Al₂MnV (P4/mmm), neutral Al-on-vanadium antisite defect, 32-site supercell; DFT-PBEsol; D(E) averaged from about 0.4 eV below to about 0.4 eV above E_F 0.692 states/eV per atom; spin polarization around the Fermi energy -6.97 %; net spin magnetic moment per cell 19.41 μB; highest spin magnetic moment among all atomic sites 2.385 μB